DFT results

Q: What does PBE give for TaAl₂SbO₈ [Cm]?
A: The electron effective mass m* is 0.57 m₀.

Q: What does LDA give for a 2D sheet of MoSeTe (remark: doubtful)?
A: The electron affinity is 4.86 eV.

Q: What does r2SCAN give for HfGe₂SiO₈ [Imm2] (at 4 GPa)?
A: The volume per atom is 9.6 A^3/atom.

Task: estimate the PBEsol result for Mo₃NbTa [Cm] (-1% [010] uniaxial strain).
Answer: a 10.09 Å, unit-cell parameter b 3.145 Å, lattice parameter c 7.116 Å, volumetric mass density 11.61 g/cm^3, avg. NN distance rNN 2.729 Å and distance from tantalum to the closest atom in its first coordination shell 2.747 Å

Task: estimate the PET-OMat-S (machine-learned potential) result for a 2D sheet of Ga₃TeSeS (strained +1.5% along both in-plane axes).
Answer: strain energy 3.601 meV per atom and avg. in-plane σ2D (tension > 0) 1.152 N/m

Q: What does HSE06@PBE give for ZrCs₂Br₃I₃ [R3m] (+1% (0001) biaxial strain)?
A: The computed smallest direct gap is 3.327 eV.

Task: estimate the PBE result for W6Ag [Fmmm] (+1.6% biaxial strain in the (100) plane).
Answer: density of states N(E) averaged over approximately EF ± 0.2 eV 0.556 states/eV per atom and ⟨σ∥⟩ (tension positive) 6.152 GPa

Q: What does PW91 give for Cd₂AsCl [P3m1] (-2% [0001] uniaxial strain) (remark: without LO-TO splitting)?
A: The ω_max(Γ) is 204 1/cm.